DFT results

r2SCAN+rVV10 predicts that strontium-doped tetragonal Hf0.5Zr0.5O2 (space group P42/nmc) with Sr on 6.25% of its cation sites and compensating vacancies on 3.12% of its O sites (ε_xx = ε_yy = -2% referred to the polar phase's (001) plane, this phase's own lowest-energy orientation, one SQS realization, Hf15Zr15Sr2O62) (remark: not checked against measurements; the tetragonal cell is distorted, and is tetragonal only on average) has a minimum pseudocubic lattice parameter of 4.945 Å, an intermediate pseudo-cubic cell parameter of 5.169 Å and a long-axis lattice parameter of the pseudocubic cell of 5.216 Å. RPBE ΔSCF on r2SCAN+rVV10 geometries gives an O atom (bonded to 2 Si and Ti of the surface) of reacted NO (split into N (on Si and Ti) and O (on Si and Ti)) on pristine (001) facet of C54-type TiSi2 (at a coverage of 0.64/nm²) (remark: its lab check passed, but had no case like this; the thin slab distorts; the surface is metastable, as it has a lower form; other products may be lower) an O 1s core-electron binding energy (CEBE) from E_F on a scale anchored to one measured line of 531.40 eV. LAK on r2SCAN geometries gives an O atom (bonded to 3 In at 2.06 to 2.21 Å) in non-crystalline In–Ga–Zn oxide with [In]:[Ga]:[Zn] = 3:1:1 (quenched, defect-free, sample ID 4) (remark: such values missed their lab check; a learned potential made the glass; the sign means little, as η is near 1) an electric quadrupole coupling constant C_Q of the O-17 nucleus of 3.50 MHz. PBEsol predicts that the β-Sn (411) twin boundary (remark: the same calculation in r2SCAN missed its lab check; sensitive to the k-points) has a γ_GB of 0.240 J m-2. optB88-vdW//rev-vdW-DF2 predicts that HCN* → CN* + H* on Al/Co-terminated CoAl(110) (remark: the same calculation in rev-vdW-DF2 missed its lab check) has an E_TS − E_IS, with the adsorbed reactant as initial state of 1.01 eV and a transition-state energy relative to the gas-phase reactant of -1.16 eV. rev-vdW-DF2 gives BN adsorbed on the Al-terminated Al3Ti(110) surface an adsorbate net charge from Bader charge analysis of -2.62 e, an adsorbate-induced work function change, one adsorbate per 1.4 nm² of 0.07 eV and a maximum harmonic vibrational wavenumber of the adsorbate of 1093 1/cm. HSE06 gives F on O's site in amorphous In-Ga-Zn oxide (In:Ga:Zn = 3:2:1) (at an O site originally bonded to Ga at 1.85 Å, Ga at 1.88 Å, In at 2.20 Å, Fermi level at the conduction band minimum, against ½F2 and ½O2) (remark: a learned potential made the glass; not checked against measurements; one site in one model) a formation energy of the defect in the +1 charge state of -0.74 eV and a formation energy of the defect in the -1 charge state of 1.51 eV. LAK + Boltzmann transport with a constant relaxation time predicts that CrB-type strontium monosilicide (Cmcm) (structure optimized with r2SCAN, axes chosen so that b > a > c) (remark: the same calculation in r2SCAN missed its lab check on Hall coefficients for a constant mean free path; the mean Hall coefficient's sign depends on the scattering that is assumed; so anisotropic that a polycrystal's value can lie far from the mean) has a 295 K ordinary Hall coeff. (low field, B along a, − for electrons, + for holes) of -14.8 ×10⁻¹⁰ m³/C, a low-field Hall coefficient R_0 for H ∥ b at T = 295 K of 52.6 ×10⁻¹⁰ m³/C, a low-field ordinary Hall coefficient R_H at 295 K for B ∥ c of 13.9 ×10⁻¹⁰ m³/C and an ordinary R_H at 295 K (low-field limit, directional average, negative if electron-like) of 17.2 ×10⁻¹⁰ m³/C. ωB97M-V/SMD//B3LYP-D4 predicts that the second transition state in the aqueous oxidation of the Si-Si bond of SiH(GeH3)2-SiH3 (a cluster model of SiGe) by HO2⁻ (3 further explicit waters, etchant at 1 mol/L, multistep oxidation; at this point: Si-O forms, Si-Si breaks and O-O breaks) has a Si-Si Wiberg bond order (bond to the leaving group) of 0.68, an IAO-derived charge of the silicon center of 0.08 e, an IAO charge on the leaving Si of 0.67 e and a WBI(Si–O, forming) of 0.18. RPBE//r2SCAN+rVV10 predicts that the reaction Ti* + Hacac(g) → Ti(acac)* + H* (on O) at a top Ti atom (originally bonded to 5 O) on bare anatase TiO2(101) surface (simulation cell with a 1.55 nm² cross-section parallel to the surface) (remark: not checked against measurements) has a ligand uptake energy (negative = exothermic) of -0.05 eV. ωB97M-V/C-PCM//B3LYP-D4 predicts that the aqueous cleavage of the Si-H bond of Si(OSiH3)3-H (a cluster model of silicon's native oxide) by HF with H3O⁺ (with 3 extra water molecules treated explicitly, 1 mol L⁻¹ preassembled etchant, via an associative pathway) (remark: this method missed its lab check) has an activation free energy at 25 °C (largest rise from the reactants or any earlier minimum) of 107.6 kJ mol⁻¹ and a log10 of the Eyring rate constant per bond (s⁻¹) at 25 °C and 1 M preassociated etchant of -6.1. r2SCAN ΔSCF predicts that a metal with a share of the trapped electrons at an O vacancy holding one H (charge -1; with two electrons trapped on metals) in amorphous In-Ga oxide (In:Ga = 1:2) (remark: not checked against measurements; a learned potential made the glass; without the cell's charged background, about 0.2 eV higher per unit of positive charge; some sites may ionize in a larger cell; most sites are probably less stable than at charge +1) has an In 3d core-level shift (CLS) averaged over 8 In sites and referenced to the mean In binding energy in the defect-free film of -0.46 eV, a ΔE_B(In 3d) relative to the In average in the defect-free film (minimum of 8 In sites) of -0.98 eV and a ΔBE(In 3d) relative to the In mean in the defect-free film (max of 8 In sites) of 0.08 eV. PBE0-D3(BJ)//ωB97X-D3(BJ) gives the gas-phase ion-pair formation e⁻ + Al(OEt)3 → Al(OEt)2⁻ + OEt⁺ (rearranged) + e⁻ (remark: not checked against measurements) a 0 K thermochemical limit for the reaction of 9.56 eV. rev-vdW-DF2 gives C2H2 adsorbed on Ru(10-11) a change in zero-point energy upon adsorption of 0.05 eV, an adsorbate net charge from Bader charge analysis of -0.66 e, an adsorbate-induced work function change, one adsorbate per 0.93 nm² of -0.43 eV and a maximum harmonic vibrational wavenumber of the adsorbate of 2986 1/cm. LAK on r2SCAN geometries predicts that an O atom (bonded to 1 In, 1 Ga and 2 Zn at 1.90 to 2.21 Å) in amorphous In-Ga-Zn oxide (In:Ga:Zn = 1:2:1) (defect-free, quenched sample 4) (remark: such values missed their lab check; a learned potential made the glass) has an electric quadrupole coupling constant C_Q of the O-17 nucleus of 2.45 MHz. LDA predicts that perovskite BaTiO3 with 4 Sn for Ti in 8 formula units (one quasi-random cell, stress-free, space group Cc, pseudocubic axes a ≤ b ≤ c) (remark: not checked against measurements; the cell is polar, so this may be a frozen ferroelectric's response; includes local shifts around the defects) has a P_ionic from formal oxidation states of 7.9 μC/cm². r2SCAN-D4//ωB97X-D3(BJ) gives the gas-phase dissociative ionization e⁻ + 1-C6H12 → CH3CH2CHCH2CHCH2⁺ + H + 2 e⁻ (parent molecule: 1-hexene) a 0 K thermochemical limit for the reaction of 10.70 eV. transition-state theory on PBE0-D3(BJ) with Lindemann falloff predicts that the gas-phase reaction Al(CH2CHCH2)I2 → AlHI2 + CH2CCH2 (remark: the same calculation in ωB97M-V missed its lab check on main-group rates; the saddle lies below the separated products) has a lg(k/s⁻¹) at 300 °C in 100 Pa of N2 of -3.8. HSE06 on r2SCAN geometries predicts that an In atom (bonded to 4 O; to 5 O without the defect; 2.64 Å from the defect) at an O vacancy holding one H (charge +1; as H on metal; the missing O was bonded to 3 In and 1 Zn; nearest metals Zn at 1.8 Å, In at 2.1 Å, In at 2.3 Å, In at 2.6 Å and In at 3.4 Å) in amorphous In-Zn-O with In:Zn = 2:1 (remark: such values missed their lab check, which had only other elements; a learned potential made the glass) has a ¹¹⁵In NMR quadrupolar coupling parameter C_Q of 382 MHz. RPBE on rescaled PBEsol geometries predicts that silver as a solute on the (111) face of copper (Fm-3m) (close-packed A step (square microfacet), unreconstructed vicinal (557) surface, terrace width 12.4 Å, one Ag per 7.6 Å of step length) (remark: not checked against measurements) has a step-edge binding energy E_b (most favourable terrace site to most favourable step site, positive for attraction to the step) of 0.18 eV, a step energy change Δβ per unit length (Ag moved from terrace to step) of -23 meV/Å, a log10 of the step-to-terrace site occupancy ratio (most stable site of each, dilute Boltzmann estimate at 25 °C) of 3.1, a log10 of the step-to-terrace site occupancy ratio (most stable site of each, dilute Boltzmann estimate at 200 °C) of 1.9 and a log10 of the step-to-terrace site occupancy ratio (most stable site of each, dilute Boltzmann estimate at 400 °C) of 1.4. HSE06 predicts that Co on Ge's site in diamond-cubic Ge (Fd-3m) has a d_NN(Co–Ge) at q = 0 of 2.39 Å, an off-centre displacement of the Co atom at charge 0 of 0.05 Å, a d_NN(Co–Ge) at q = -1 of 2.36 Å, an off-centre displacement of the Co atom at charge -1 of 0.06 Å, a d_NN(Co–Ge) at q = -2 of 2.33 Å and an off-centre displacement of the Co atom at charge -2 of 0.07 Å. ωB97M-V//ωB97X-D3(BJ) gives the gas-phase dissociation GeCl2(NHMe2)⁺ → GeCl2⁺ + HNMe2 (remark: not checked against measurements) a dissociation energy at 0 K of 2.90 eV. ωB97M-V/SMD//B3LYP-D4 with 12 explicit outer waters gives the tetracation [Ir(NH3)2(H2O)4]⁴⁺ in an aqueous medium (octahedral coordination, spin doublet) (remark: a ligand is largely a radical, so the oxidation state is only formal) a total IAO charge of the explicit outer hydration shell of 1.60 e. r2SCAN molecular dynamics predicts that one impact of a neutral 15 eV He atom on pristine W(100) (perpendicular impact on a slab at 0 K, lateral offsets of 0.90 Å from an uppermost W and 1.31 Å from W lying 1.5 Å below the top, depth positive below the highest host atom) (remark: one trajectory, not a mean) has a total kinetic energy of the slab atoms after 81.8 fs of 0.26 eV.